{"formula": "inward diffusion of F at the Si-terminated PtSi(011) surface", "case": "axes b < a < c, 1.3 F atoms/nm², from its most stable site up to 2.37 Å deep to that 2.37 to 4.73 Å deep", "xc": "r2SCAN+rVV10 + harmonic transition-state theory on rescaled rev-vdW-DF2 geometries and vibrations", "remark": "not checked against measurements", "common logarithm of the first-order rate constant (s⁻¹) at 200 °C": -9.4, "common logarithm of the first-order rate constant (s⁻¹) at 300 °C": -5.6, "common logarithm of the first-order rate constant (s⁻¹) at 400 °C": -2.8}